First-principles data

compound	space group	case	functional	remark	result
Nb4V2CN5	P3m1	-	PBEsol	without LO-TO splitting	top zone-centre optical mode 749 1/cm
AgCd2InSe4	I-42m	-	PET-OMAD-S (machine-learned potential)	without LO-TO splitting	top zone-centre optical mode 201 1/cm
PdAuZn	I4mm	+2.25% biaxial strain parallel to (001), zero out-of-plane strain	PET-OMAD-S (machine-learned potential)	without LO-TO splitting	top zone-centre optical mode 180 1/cm
AuZn3	Pm-3m	-	r²SCAN	-	crystal density 11.01 g/cm^3; average nearest-neighbor distance ⟨dNN⟩ 2.757 Å; a-axis lattice constant 3.899 Å; average nearest-neighbor distance at the 12-coordinate Zn site 2.757 Å
SiSn	Pmna	-	PBEsol	without LO-TO splitting	top zone-centre optical mode 459 1/cm
CsRb2CeCl6	R3	-	PBEsol	-	Hill-averaged shear modulus GH 4.30 GPa; Hill-averaged Young's modulus 11.69 GPa; elastic constant C11 22.61 GPa; elastic constant C12 14.77 GPa; elastic constant C13 10.52 GPa; elastic constant C33 14.11 GPa
SrMgSi4	P6/mmm	-	HSE06	-	heat of formation 0.0 eV per atom
Zn2Ge2P3Sb	C2	-	PET-MAD-S 1.6 (machine-learned potential)	without LO-TO splitting	top zone-centre optical mode 358 1/cm
Rb2In2PbSn	P4mm	-	HISS	-	average volume per atom 37 Å³/atom
TiMo	Cmmm	-	PET-OMAD-S (machine-learned potential)	without LO-TO splitting	top zone-centre optical mode 235 1/cm
Pt2CoAl3	P4/mmm	-	HSE06	-	density of states N(E) averaged over approximately EF ± 0.2 eV 0.224 states/eV per atom; Hill-averaged shear modulus GH 84.11 GPa; Hill-averaged Young's modulus 221.7 GPa; elastic constant C11 354.0 GPa; elastic constant C12 94.63 GPa; elastic constant C13 163.8 GPa
Pt2Pd2In	Immm	-	PET-OMat-S (machine-learned potential)	-	average volume per atom 16 Å³/atom